Calculated properties

[HSE06 on r2SCAN+rVV10 geometries] monoclinic (P21/c) HfO2 with Y on 6.25% and Si on 3.12% of cation sites and compensating vacancies on 1.56% of O sites, fully relaxed Hf29Y2SiO63 supercell, one special quasi-random structure (remark: not checked against measurements): computed band gap (counting any defect levels) = 5.58 eV
[HSE06 on r2SCAN+rVV10 geometries] tetragonal P42/nmc Hf0.5Zr0.5O2 with Al and Ta substituting 12.5% and 12.5% of the cations, respectively, fully relaxed Hf12Zr12Al4Ta4O64 supercell, one special quasi-random structure (remark: not checked against measurements; the tetragonal cell is distorted, and is tetragonal only on average): computed band gap (counting any defect levels) = 5.25 eV
[HSE06 on r2SCAN+rVV10 geometries] B1-phase Al0.67Sc0.33N with Si occupying 12.5% of the cation sites and 4.17% of the cation sites vacant for charge compensation, fully relaxed Al24Sc16Si6N48 supercell, one special quasi-random structure (remark: this method missed its lab check): computed band gap (counting any defect levels) = 2.53 eV
[r²SCAN] Mg/Sn co-substituted wurtzite AlN with cation-site fractions of 4.17% Mg and 4.17% Sn, fully relaxed Al44Mg2Sn2N48 supercell, one special quasi-random structure (remark: the same calculation in HSE06 missed its lab check): computed band gap (counting any defect levels) = 3.88 eV